Relaxed structures from a DFT study of S on Ge's site in Ge (Fd-3m)

They can include metastable forms and reference structures, such as a clean host or a free molecule. Learned potentials proposed many of the starting structures, and made any amorphous part.

A periodic cell (Ge255S), relaxed in HSE06:
256
Lattice="-11.372 11.372 11.372 11.372 -11.372 11.372 11.372 11.372 -11.372" pbc="T T T"
Ge 12.737 9.965 -9.901
Ge 11.25 11.4 -8.557
Ge 8.556 14.094 -8.557
Ge 8.518 8.526 -8.519
Ge 14.202 8.537 -8.529
Ge 12.793 7.108 -7.102
Ge 9.944 9.936 -7.093
Ge 7.092 12.788 -7.093
Ge 8.535 5.686 -5.687
Ge 14.216 5.685 -5.683
Ge 5.688 8.531 -5.688
Ge 11.366 8.52 -5.677
Ge 8.518 11.362 -5.682
Ge 5.676 14.21 -5.677
Ge 12.796 4.263 -4.261
Ge 4.269 7.112 -4.269
Ge 9.955 7.1 -4.257
Ge 7.105 9.949 -4.257
Ge 12.793 9.945 -4.265
Ge 4.256 12.798 -4.257
Ge 9.946 12.789 -4.27
Ge 7.101 15.636 -4.265
Ge 5.705 5.696 -2.853
Ge 2.853 8.548 -2.853
Ge 8.533 2.841 -2.843
Ge 14.217 2.842 -2.841
Ge 11.373 5.68 -2.837
Ge 17.059 5.678 -2.835
Ge 8.535 8.53 -2.843
Ge 5.686 11.378 -2.843
Ge 2.837 14.216 -2.837
Ge 2.835 19.902 -2.835
Ge 18.494 1.373 -1.366
Ge 4.289 4.277 -1.433
Ge 9.953 4.261 -1.418
Ge 15.639 4.256 -1.413
Ge 1.433 7.133 -1.433
Ge 7.119 7.113 -1.42
Ge 12.796 7.104 -1.42
Ge 4.27 9.963 -1.42
Ge 9.955 9.952 -1.422
Ge 1.417 12.796 -1.418
Ge 7.109 12.798 -1.422
Ge 4.261 15.639 -1.42
Ge 1.413 18.483 -1.413
S 0.612 3.455 -0.612
Ge 14.219 0 -0.001
Ge 5.696 2.848 -0.005
Ge 11.375 2.843 0
Ge 17.066 2.839 0.005
Ge 8.533 5.686 0.002
Ge 14.217 5.684 0.001
Ge 2.912 5.756 -0.026
Ge 0.005 8.539 -0.005
Ge 11.374 8.529 -0.001
Ge 5.714 8.558 -0.007
Ge 2.843 11.377 0.002
Ge 8.538 11.381 -0.003
Ge -0.001 14.219 0
Ge 5.685 14.217 -0.001
Ge 2.84 17.061 0.002
Ge -0.005 19.91 0.005
Ge 2.808 0.01 0.056
Ge 19.928 0.028 0.121
Ge -1.259 1.585 1.258
Ge 7.106 -1.421 1.421
Ge 4.281 1.423 1.42
Ge 9.951 1.426 1.417
Ge 15.641 1.417 1.426
Ge 7.111 4.267 1.424
Ge 12.795 4.267 1.427
Ge 1.509 4.352 1.412
Ge -1.42 7.124 1.42
Ge 9.954 7.109 1.423
Ge 15.644 7.097 1.424
Ge 4.309 7.152 1.425
Ge 1.423 9.955 1.424
Ge 7.124 9.968 1.425
Ge -1.418 12.795 1.417
Ge 4.265 12.797 1.423
Ge 1.423 15.639 1.427
Ge -1.426 18.485 1.426
Ge 4.254 18.488 1.424
Ge 18.494 4.209 1.471
Ge 8.528 -2.844 2.842
Ge 5.688 -0.006 2.849
Ge 11.375 0.009 2.834
Ge 2.808 2.787 2.834
Ge 8.531 2.844 2.845
Ge 14.218 2.844 2.843
Ge -0.057 5.652 2.834
Ge 5.686 5.688 2.841
Ge 17.065 5.674 2.843
Ge -2.849 8.531 2.849
Ge 2.844 8.529 2.841
Ge 8.529 8.528 2.844
Ge 0 11.374 2.845
Ge 5.684 11.373 2.844
Ge -2.834 14.218 2.834
Ge 0 17.062 2.843
Ge 17.054 -0.01 2.853
Ge 11.374 5.692 2.85
Ge 2.849 14.217 2.85
Ge 9.947 -1.404 4.248
Ge 1.365 1.373 4.25
Ge -1.471 4.209 4.25
Ge 4.233 4.264 4.238
Ge 1.421 7.077 4.238
Ge -4.248 12.79 4.247
Ge 7.103 -4.266 4.264
Ge 4.257 -1.423 4.266
Ge 15.628 -1.423 4.266
Ge 7.106 1.423 4.264
Ge 12.794 1.426 4.263
Ge 9.95 4.268 4.268
Ge 15.637 4.264 4.27
Ge -4.266 7.101 4.266
Ge 7.107 7.106 4.269
Ge 12.795 7.118 4.276
Ge -1.421 9.949 4.264
Ge 4.262 9.951 4.269
Ge 9.951 9.951 4.266
Ge 1.425 12.794 4.268
Ge 7.107 12.795 4.266
Ge -1.417 15.637 4.263
Ge 4.275 15.638 4.276
Ge -4.267 18.472 4.266
Ge 8.53 -5.684 5.686
Ge 5.684 -2.843 5.686
Ge 11.379 -2.814 5.657
Ge 2.83 0 5.678
Ge 8.528 0.001 5.688
Ge 14.215 0.006 5.685
Ge -0.005 2.839 5.678
Ge 5.668 2.843 5.67
Ge 11.372 2.845 5.686
Ge -2.843 5.674 5.678
Ge 2.835 5.678 5.685
Ge 8.531 5.69 5.691
Ge 14.214 5.688 5.689
Ge -5.686 8.528 5.686
Ge -0.001 8.511 5.67
Ge 5.686 8.529 5.687
Ge 11.371 8.546 5.704
Ge -2.843 11.371 5.688
Ge 2.847 11.374 5.691
Ge 8.523 11.366 5.684
Ge -5.658 14.222 5.657
Ge 0.002 14.216 5.686
Ge 5.702 14.215 5.704
Ge 7.134 -7.108 7.138
Ge 4.269 -4.267 7.11
Ge 9.947 -4.22 7.063
Ge 7.103 -1.421 7.109
Ge 12.792 -1.409 7.102
Ge 4.254 1.42 7.1
Ge 9.948 1.425 7.106
Ge 1.413 4.256 7.105
Ge 7.095 4.266 7.097
Ge 12.791 4.267 7.111
Ge -7.111 7.112 7.11
Ge -1.424 7.097 7.1
Ge 4.261 7.105 7.103
Ge 9.948 7.116 7.118
Ge -4.265 9.946 7.109
Ge 1.423 9.939 7.097
Ge 7.106 9.949 7.115
Ge -7.063 12.79 7.063
Ge -1.418 12.792 7.106
Ge 4.272 12.792 7.118
Ge -4.253 15.635 7.102
Ge 11.398 -5.616 8.459
Ge 2.844 -2.846 8.53
Ge 8.53 -2.843 8.528
Ge 0 0 8.525
Ge 5.681 0.002 8.525
Ge 11.369 0.005 8.529
Ge -2.843 2.844 8.525
Ge 2.84 2.842 8.526
Ge 8.521 2.845 8.523
Ge -5.69 5.688 8.53
Ge -0.002 5.684 8.526
Ge 5.682 5.685 8.527
Ge 11.37 5.689 8.531
Ge -2.841 8.524 8.525
Ge 2.842 8.526 8.527
Ge 8.529 8.537 8.541
Ge -5.686 11.374 8.528
Ge 0.002 11.365 8.523
Ge 5.693 11.372 8.541
Ge -8.46 14.241 8.459
Ge 11.315 11.382 8.563
Ge 8.538 14.159 8.563
Ge 9.96 -7.02 9.863
Ge 4.275 -1.433 9.949
Ge 9.947 -1.417 9.948
Ge 1.423 1.417 9.948
Ge 7.104 1.422 9.947
Ge -1.427 4.267 9.948
Ge 4.261 4.263 9.948
Ge 9.945 4.267 9.948
Ge -4.277 7.118 9.949
Ge 1.419 7.104 9.948
Ge -1.422 9.948 9.947
Ge -9.863 12.803 9.863
Ge -4.261 12.791 9.948
Ge 1.423 12.789 9.948
Ge 7.134 -4.295 9.951
Ge 7.101 7.108 9.951
Ge 4.265 9.945 9.951
Ge -7.139 9.977 9.951
Ge 9.901 9.965 10.007
Ge 8.538 -5.72 11.428
Ge 5.702 -2.861 11.373
Ge 2.849 -0.007 11.37
Ge 8.527 0.002 11.372
Ge -0.001 2.843 11.368
Ge 5.685 2.844 11.37
Ge -2.851 5.692 11.37
Ge 2.837 5.68 11.371
Ge 8.529 5.69 11.371
Ge -5.704 8.546 11.373
Ge 0 8.529 11.37
Ge 5.676 8.52 11.377
Ge -2.841 11.37 11.372
Ge 1.425 -1.424 12.793
Ge 7.107 -1.423 12.793
Ge -1.418 1.426 12.793
Ge 4.265 1.42 12.79
Ge -4.268 4.268 12.793
Ge 1.417 4.261 12.791
Ge 7.109 4.265 12.789
Ge -1.424 7.109 12.79
Ge 4.256 7.1 12.789
Ge 7.092 9.936 12.799
Ge 1.422 9.952 12.789
Ge 2.847 -2.848 14.213
Ge 0 -0.002 14.213
Ge 5.684 -0.001 14.214
Ge -2.845 2.844 14.213
Ge 2.843 2.841 14.21
Ge -5.691 5.69 14.213
Ge -0.003 5.686 14.21
Ge 5.686 5.686 14.209
Ge 2.843 8.53 14.209
Ge 4.263 -1.426 15.636
Ge 1.423 1.419 15.632
Ge -1.425 4.267 15.632
Ge 4.27 4.263 15.624
Ge 1.42 7.113 15.624
Ge 0.005 2.848 17.048
Ge 2.853 5.696 17.039
Ge 2.844 0.002 17.058
Ge 1.421 -1.395 18.51
Ge -1.42 1.423 18.463
Ge 1.433 4.276 18.454

A periodic cell (Ge255S, charge +2), relaxed in r2SCAN:
256
Lattice="-11.352 11.352 11.352 11.352 -11.352 11.352 11.352 11.352 -11.352" pbc="T T T"
Ge 9.888 12.727 -9.889
Ge 7.093 7.093 -7.094
Ge 9.92 9.937 -7.099
Ge 7.099 12.758 -7.099
Ge 8.517 5.677 -5.679
Ge 14.191 5.672 -5.673
Ge 5.679 8.517 -5.679
Ge 11.358 8.519 -5.681
Ge 8.516 11.354 -5.67
Ge 5.681 14.196 -5.681
Ge 7.1 4.256 -4.259
Ge 12.768 4.257 -4.257
Ge 4.26 7.098 -4.26
Ge 9.931 7.1 -4.262
Ge 7.093 9.932 -4.255
Ge 12.77 9.931 -4.251
Ge 4.262 12.77 -4.262
Ge 7.093 15.608 -4.251
Ge 9.931 12.769 -4.246
Ge 8.519 2.84 -2.839
Ge 2.845 2.88 -2.846
Ge 5.689 5.686 -2.848
Ge 11.353 5.68 -2.842
Ge 17.021 5.673 -2.835
Ge 2.848 8.527 -2.848
Ge 8.517 8.517 -2.839
Ge 14.191 8.511 -2.834
Ge 5.678 11.355 -2.839
Ge 2.841 14.191 -2.842
Ge 2.835 19.86 -2.835
Ge 4.285 4.26 -1.422
Ge 9.935 4.259 -1.421
Ge 15.598 4.258 -1.42
Ge 1.422 7.124 -1.422
Ge 7.1 7.097 -1.418
Ge 12.768 7.095 -1.419
Ge 4.258 9.939 -1.418
Ge 9.932 9.932 -1.417
Ge 1.421 12.774 -1.421
Ge 7.094 12.771 -1.417
Ge 4.257 15.607 -1.419
Ge 1.42 18.436 -1.42
Ge 2.845 -0.008 0.042
Ge 8.519 -0.002 0.002
S -0.001 2.838 0
Ge 5.693 2.838 0
Ge 11.351 2.838 0
Ge 17.01 2.838 0
Ge 2.845 5.684 -0.042
Ge 8.519 5.677 -0.001
Ge 14.184 5.677 0.002
Ge -0.001 8.531 0
Ge 5.67 8.509 -0.006
Ge 11.351 8.514 0
Ge 8.509 11.348 -0.001
Ge 2.839 11.357 -0.002
Ge -0.001 14.19 0
Ge 5.675 14.19 0
Ge 2.839 17.022 0.002
Ge -0.001 19.848 0
Ge 7.1 -1.421 1.419
Ge 12.768 -1.42 1.419
Ge 18.451 -1.415 1.432
Ge 4.285 1.416 1.422
Ge 9.935 1.417 1.421
Ge 15.598 1.417 1.421
Ge 7.105 4.258 1.421
Ge 12.768 4.259 1.421
Ge 18.418 4.26 1.422
Ge -1.423 7.124 1.422
Ge 4.252 7.09 1.432
Ge 9.934 7.095 1.419
Ge 15.603 7.097 1.419
Ge 1.42 9.943 1.421
Ge 7.089 9.928 1.421
Ge -1.422 12.774 1.421
Ge 4.257 12.773 1.419
Ge 9.93 12.769 1.417
Ge 1.421 15.606 1.421
Ge -1.421 18.436 1.421
Ge 4.258 18.441 1.419
Ge 1.422 21.256 1.422
Ge 1.463 4.301 1.463
Ge 8.517 -2.841 2.84
Ge 14.191 -2.835 2.835
Ge 0.041 -0.008 2.846
Ge 5.689 -0.01 2.849
Ge 11.353 -0.004 2.842
Ge 17.021 0.002 2.836
Ge 2.845 2.796 2.846
Ge 8.519 2.836 2.84
Ge 14.184 2.84 2.84
Ge -2.846 2.88 2.846
Ge -0.042 5.684 2.846
Ge 5.681 5.673 2.836
Ge 11.35 5.68 2.842
Ge 17.014 5.686 2.849
Ge -2.849 8.527 2.849
Ge 2.835 8.52 2.836
Ge 8.512 8.511 2.835
Ge -0.002 11.357 2.84
Ge 5.672 11.35 2.835
Ge 11.35 11.35 2.833
Ge -2.843 14.191 2.842
Ge 2.841 14.189 2.842
Ge 8.512 14.188 2.833
Ge 0.001 17.022 2.84
Ge -2.836 19.86 2.836
Ge 2.848 19.853 2.849
Ge 7.093 -4.256 4.256
Ge 4.26 -1.423 4.261
Ge 9.931 -1.424 4.262
Ge 15.607 -1.42 4.258
Ge 1.422 1.416 4.286
Ge 7.1 1.419 4.259
Ge 12.768 1.419 4.258
Ge -1.423 4.26 4.286
Ge 4.252 4.27 4.253
Ge 9.934 4.257 4.258
Ge 15.603 4.256 4.259
Ge -4.261 7.098 4.261
Ge 1.431 7.09 4.253
Ge 7.096 7.096 4.258
Ge 12.772 7.1 4.262
Ge -1.419 9.939 4.259
Ge 4.257 9.934 4.258
Ge 9.933 9.931 4.252
Ge -4.263 12.769 4.262
Ge 1.419 12.773 4.258
Ge 7.093 12.771 4.252
Ge -1.42 15.607 4.258
Ge 4.262 15.61 4.262
Ge 1.418 18.441 4.259
Ge 5.679 -2.842 5.68
Ge 11.358 -2.843 5.681
Ge 2.848 -0.01 5.689
Ge 8.517 -0.002 5.679
Ge 14.191 0.003 5.673
Ge -0.001 2.838 5.694
Ge 5.67 2.831 5.671
Ge 11.351 2.838 5.676
Ge -2.849 5.686 5.689
Ge 2.835 5.673 5.682
Ge 8.512 5.672 5.673
Ge 14.186 5.677 5.679
Ge -5.68 8.517 5.68
Ge -0.007 8.509 5.671
Ge 5.672 8.51 5.673
Ge 11.345 8.519 5.682
Ge 8.503 11.342 5.663
Ge -2.84 11.355 5.679
Ge 2.834 11.35 5.673
Ge -5.682 14.196 5.682
Ge -0.001 14.19 5.676
Ge 5.681 14.183 5.682
Ge 7.099 -7.082 7.1
Ge 4.255 -4.256 7.094
Ge 9.92 -4.262 7.1
Ge 7.093 -1.417 7.094
Ge 12.77 -1.413 7.093
Ge 4.258 1.419 7.101
Ge 9.932 1.421 7.095
Ge 1.42 4.258 7.106
Ge 7.089 4.258 7.09
Ge 12.771 4.255 7.095
Ge -7.095 7.093 7.094
Ge -1.419 7.097 7.101
Ge 4.257 7.096 7.097
Ge 9.933 7.089 7.093
Ge -4.256 9.932 7.094
Ge 1.42 9.928 7.09
Ge 7.091 9.929 7.092
Ge -7.1 12.758 7.1
Ge -1.418 12.771 7.095
Ge 4.251 12.771 7.093
Ge 9.929 12.768 7.067
Ge 11.393 -5.668 8.506
Ge 8.516 -2.832 8.517
Ge 0.001 -0.002 8.52
Ge 5.678 -0.002 8.518
Ge 11.353 0.005 8.513
Ge -2.84 2.84 8.52
Ge 2.839 2.836 8.52
Ge 8.509 2.837 8.51
Ge -5.679 5.677 8.518
Ge -0.002 5.677 8.52
Ge 5.672 5.672 8.513
Ge 11.35 5.67 8.513
Ge -2.84 8.517 8.518
Ge 2.834 8.511 8.513
Ge 8.503 8.501 8.504
Ge -0.002 11.348 8.51
Ge 5.662 11.342 8.504
Ge 11.31 11.344 8.506
Ge -5.67 11.354 8.517
Ge 8.506 14.148 8.506
Ge 2.832 14.188 8.513
Ge 9.888 -7.051 9.889
Ge 7.099 -4.262 9.92
Ge 4.262 -1.424 9.932
Ge 9.931 -1.409 9.932
Ge 1.421 1.417 9.936
Ge 7.094 1.421 9.933
Ge -1.422 4.259 9.936
Ge 4.257 4.257 9.935
Ge 9.93 4.254 9.931
Ge -4.263 7.1 9.932
Ge 1.419 7.095 9.935
Ge 7.093 7.089 9.934
Ge -7.1 9.937 9.921
Ge -1.417 9.932 9.933
Ge 4.251 9.931 9.934
Ge 9.929 9.904 9.93
Ge -9.89 12.727 9.889
Ge -4.247 12.769 9.932
Ge 1.416 12.769 9.931
Ge 7.066 12.768 9.93
Ge 5.681 8.519 11.346
Ge 8.506 11.344 11.31
Ge 8.506 -5.668 11.394
Ge 5.681 -2.843 11.359
Ge 2.841 -0.004 11.353
Ge 8.512 0.005 11.354
Ge -0.001 2.838 11.352
Ge 5.675 2.838 11.352
Ge -2.842 5.68 11.353
Ge 2.841 5.68 11.351
Ge 8.512 5.67 11.35
Ge -5.682 8.519 11.359
Ge -0.001 8.514 11.352
Ge 2.832 11.35 11.35
Ge 1.419 -1.42 12.769
Ge 7.093 -1.413 12.771
Ge 4.257 1.419 12.769
Ge -4.258 4.257 12.769
Ge 1.421 4.259 12.768
Ge 7.094 4.255 12.771
Ge -1.42 7.095 12.769
Ge 4.262 7.1 12.773
Ge 2.834 -2.835 14.192
Ge 5.672 0.003 14.192
Ge 2.839 2.84 14.185
Ge -5.674 5.672 14.192
Ge 0.001 5.677 14.185
Ge 5.678 5.677 14.187
Ge 4.257 -1.42 15.608
Ge 1.42 1.417 15.599
Ge -1.421 4.258 15.599
Ge 4.258 4.256 15.603
Ge 1.418 7.097 15.603
Ge 2.835 0.002 17.022
Ge -0.001 2.838 17.011
Ge -2.836 5.673 17.022
Ge 2.848 5.686 17.015
Ge 1.422 4.26 18.418
Ge 1.431 -1.415 18.452

A periodic cell (Ge255S, charge +1, net moment 1 μB), relaxed in r2SCAN:
256
Lattice="-11.352 11.352 11.352 11.352 -11.352 11.352 11.352 11.352 -11.352" pbc="T T T"
Ge 9.884 12.723 -9.885
Ge 14.196 8.505 -8.507
Ge 7.094 7.094 -7.094
Ge 12.77 7.091 -7.093
Ge 9.925 9.934 -7.096
Ge 7.096 12.763 -7.096
Ge 8.516 5.677 -5.677
Ge 14.19 5.673 -5.674
Ge 5.678 8.516 -5.678
Ge 11.356 8.515 -5.677
Ge 8.515 11.354 -5.673
Ge 5.677 14.194 -5.677
Ge 7.098 4.257 -4.258
Ge 12.769 4.257 -4.257
Ge 4.259 7.097 -4.259
Ge 9.932 7.097 -4.259
Ge 7.094 9.933 -4.256
Ge 12.77 9.931 -4.253
Ge 4.259 12.771 -4.259
Ge 7.093 15.609 -4.253
Ge 9.931 12.769 -4.25
Ge 8.517 2.839 -2.839
Ge 14.186 2.837 -2.839
Ge 2.846 2.865 -2.846
Ge 5.684 5.683 -2.845
Ge 11.352 5.677 -2.839
Ge 17.024 5.674 -2.836
Ge 2.844 8.523 -2.845
Ge 8.516 8.516 -2.839
Ge 5.677 11.355 -2.839
Ge 2.839 14.191 -2.839
Ge 2.836 19.863 -2.836
Ge 12.769 1.418 -1.419
Ge 4.276 4.258 -1.42
Ge 9.934 4.257 -1.419
Ge 15.601 4.258 -1.42
Ge 1.42 7.114 -1.42
Ge 7.098 7.097 -1.419
Ge 12.769 7.095 -1.419
Ge 4.258 9.937 -1.419
Ge 9.932 9.932 -1.417
Ge 1.419 12.773 -1.419
Ge 7.094 12.771 -1.417
Ge 4.257 15.607 -1.419
Ge 1.42 18.44 -1.42
Ge 2.846 -0.008 0.028
Ge 8.517 -0.001 0.002
Ge 14.186 -0.001 -0.001
S -0.001 2.838 0
Ge 5.688 2.838 0
Ge 11.351 2.838 0
Ge 17.014 2.838 0
Ge 2.845 5.684 -0.027
Ge 8.517 5.677 -0.001
Ge 14.186 5.677 0.002
Ge -0.001 8.527 0
Ge 5.674 8.512 -0.004
Ge 11.351 8.514 0
Ge 2.838 11.355 -0.001
Ge 8.512 11.35 0
Ge -0.001 14.19 0
Ge 5.675 14.19 0
Ge 2.838 17.024 0.002
Ge -0.001 19.853 0
Ge 7.098 -1.421 1.419
Ge 12.769 -1.419 1.419
Ge 18.447 -1.418 1.427
Ge 4.276 1.417 1.421
Ge 9.934 1.418 1.42
Ge 15.601 1.417 1.421
Ge 7.101 4.259 1.421
Ge 12.769 4.257 1.42
Ge 18.427 4.258 1.421
Ge -1.421 7.114 1.421
Ge 4.255 7.094 1.427
Ge 9.934 7.095 1.419
Ge 15.604 7.097 1.419
Ge 1.42 9.94 1.421
Ge 7.092 9.931 1.419
Ge -1.42 12.773 1.42
Ge 4.257 12.772 1.419
Ge 1.419 15.607 1.42
Ge -1.421 18.44 1.421
Ge 4.258 18.443 1.419
Ge 1.42 21.265 1.421
Ge 1.467 4.305 1.468
Ge 8.516 -2.84 2.839
Ge 14.19 -2.836 2.835
Ge 0.027 -0.008 2.846
Ge 5.684 -0.007 2.845
Ge 11.352 -0.002 2.84
Ge 17.024 0.002 2.837
Ge 2.846 2.811 2.846
Ge 8.517 2.837 2.839
Ge 14.186 2.839 2.839
Ge -2.847 2.865 2.846
Ge -0.028 5.684 2.846
Ge 5.678 5.674 2.837
Ge 11.351 5.677 2.84
Ge 17.018 5.683 2.845
Ge -2.845 8.523 2.845
Ge 2.836 8.517 2.837
Ge 8.512 8.512 2.836
Ge -0.002 11.355 2.839
Ge 5.674 11.351 2.836
Ge 11.35 11.351 2.835
Ge -2.84 14.19 2.84
Ge 2.839 14.189 2.84
Ge 8.512 14.189 2.835
Ge 0.001 17.024 2.839
Ge -2.837 19.863 2.837
Ge 7.094 -4.257 4.256
Ge 12.77 -4.255 4.253
Ge 4.259 -1.421 4.26
Ge 9.933 -1.421 4.259
Ge 15.607 -1.419 4.257
Ge 1.42 1.417 4.277
Ge 7.098 1.419 4.259
Ge 12.769 1.419 4.258
Ge -1.421 4.258 4.277
Ge 4.255 4.264 4.256
Ge 9.934 4.257 4.258
Ge 15.604 4.257 4.259
Ge -4.26 7.097 4.26
Ge 1.426 7.094 4.256
Ge 7.096 7.095 4.258
Ge 12.77 7.097 4.259
Ge -1.419 9.937 4.259
Ge 4.257 9.934 4.257
Ge 9.933 9.931 4.253
Ge -4.26 12.771 4.259
Ge 1.418 12.772 4.258
Ge 7.093 12.771 4.253
Ge -1.42 15.607 4.258
Ge 4.259 15.609 4.259
Ge 14.196 -5.669 5.667
Ge 5.678 -2.841 5.679
Ge 11.356 -2.84 5.678
Ge 2.844 -0.007 5.685
Ge 8.516 -0.001 5.678
Ge 14.19 0.003 5.675
Ge -0.001 2.838 5.689
Ge 5.674 2.833 5.675
Ge 11.351 2.838 5.676
Ge -2.845 5.683 5.685
Ge 2.836 5.674 5.679
Ge 8.512 5.673 5.675
Ge 14.187 5.677 5.678
Ge -5.679 8.516 5.679
Ge -0.005 8.512 5.675
Ge 5.673 8.511 5.674
Ge 11.347 8.515 5.678
Ge 8.507 11.345 5.667
Ge -2.84 11.355 5.678
Ge 2.835 11.351 5.675
Ge -5.678 14.194 5.678
Ge -0.001 14.19 5.676
Ge 5.677 14.185 5.678
Ge 7.095 -7.088 7.096
Ge 4.255 -4.257 7.095
Ge 9.925 -4.258 7.096
Ge 7.094 -1.418 7.095
Ge 12.77 -1.415 7.093
Ge 4.258 1.419 7.099
Ge 9.932 1.42 7.095
Ge 1.42 4.258 7.102
Ge 7.092 4.257 7.093
Ge 12.77 4.255 7.095
Ge -7.095 7.094 7.095
Ge -1.419 7.097 7.099
Ge 4.257 7.095 7.096
Ge 9.933 7.091 7.094
Ge -4.256 9.933 7.095
Ge 1.418 9.931 7.093
Ge 7.092 9.931 7.093
Ge -7.097 12.763 7.096
Ge -1.418 12.771 7.095
Ge 4.252 12.771 7.094
Ge 9.931 12.769 7.076
Ge 11.379 -5.668 8.506
Ge 2.838 -2.84 8.517
Ge 8.515 -2.835 8.516
Ge 0.001 -0.001 8.518
Ge 5.677 -0.001 8.517
Ge 11.353 0.004 8.513
Ge -2.84 2.839 8.518
Ge 2.838 2.837 8.518
Ge 8.512 2.837 8.513
Ge -5.678 5.677 8.517
Ge -0.002 5.677 8.518
Ge 5.674 5.673 8.513
Ge 11.35 5.672 8.513
Ge -2.84 8.515 8.517
Ge 2.835 8.512 8.513
Ge 8.507 8.505 8.507
Ge 5.666 11.345 8.507
Ge 11.324 11.344 8.506
Ge -5.674 11.354 8.516
Ge -0.001 11.35 8.513
Ge 8.505 14.163 8.506
Ge 9.884 -7.047 9.885
Ge 7.095 -4.258 9.926
Ge 4.259 -1.421 9.933
Ge 9.931 -1.412 9.932
Ge 1.419 1.418 9.935
Ge 7.094 1.42 9.933
Ge -1.42 4.257 9.935
Ge 4.257 4.257 9.935
Ge 9.932 4.255 9.933
Ge -4.26 7.097 9.933
Ge 1.418 7.095 9.935
Ge 7.093 7.091 9.933
Ge -7.097 9.934 9.926
Ge -1.418 9.932 9.933
Ge 4.253 9.931 9.933
Ge 9.931 9.913 9.932
Ge -9.885 12.722 9.885
Ge -4.251 12.769 9.932
Ge 7.075 12.769 9.932
Ge 5.677 8.515 11.348
Ge 8.505 11.344 11.325
Ge 8.505 -5.668 11.38
Ge 5.677 -2.84 11.357
Ge 2.839 -0.002 11.353
Ge 8.512 0.003 11.354
Ge -0.001 2.838 11.352
Ge 5.675 2.838 11.352
Ge -2.84 5.677 11.353
Ge 2.839 5.677 11.352
Ge 8.512 5.672 11.351
Ge -5.678 8.515 11.357
Ge -0.001 8.514 11.352
Ge 1.418 -1.419 12.77
Ge 7.093 -1.415 12.771
Ge -1.42 1.418 12.77
Ge 4.257 1.419 12.77
Ge -4.258 4.257 12.77
Ge 1.419 4.257 12.77
Ge 7.094 4.255 12.771
Ge -1.42 7.095 12.77
Ge 4.259 7.097 12.771
Ge 2.835 -2.836 14.191
Ge 5.674 0.003 14.191
Ge 2.838 2.839 14.187
Ge -5.675 5.673 14.191
Ge 0.001 5.677 14.187
Ge 5.677 5.677 14.187
Ge 4.257 -1.419 15.608
Ge 1.42 1.417 15.602
Ge -1.421 4.259 15.602
Ge 4.258 4.257 15.605
Ge 2.836 0.002 17.025
Ge -0.001 2.838 17.015
Ge -2.837 5.674 17.025
Ge 1.426 -1.418 18.448
Ge 1.42 4.258 18.428
